{"compound": "TaRh2", "system": "(001) film, about 12 Å thick", "method": "PBEsol", "electronic DOS in a window of about ±0.2 eV centered on the Fermi energy [states/eV per atom]": 0.550}
{"compound": "MnGaGe", "space_group": "I4/mmm", "system": "(100) surface, 7.8 Å film", "method": "LDA", "electronic DOS in a window of about ±0.2 eV centered on the Fermi energy [states/eV per atom]": 0.613, "largest single-site spin moment (m_max) [μB]": 3.861}
{"compound": "Au(10-11)", "space_group": "Fm-3m", "system": "d_slab = 12.1 Å", "method": "TM", "electronic DOS in a window of about ±0.2 eV centered on the Fermi energy [states/eV per atom]": 0.296}
{"compound": "AgCu3Al3(11-20)", "space_group": "R3m", "system": "d_slab = 6.9 Å", "method": "LDA", "electronic DOS in a window of about ±0.2 eV centered on the Fermi energy [states/eV per atom]": 0.377}